Simulation summary

compound  space group  case  functional  result
Zr3PtNi2Zn3  P-62m  (10-10) surface, 6.0 Å film  r2SCAN  workfunction 3.6 eV
Ba6 O2 Pb1 Sc1  Fm-3m  -  PBEsol  Debye temperature Θ_D from the average sound velocity 190.9 K